When monoclinic K3RbCs2At6 (space group Cm) is calculated with optB88-vdW, the formation energy is -1.62 eV/atom.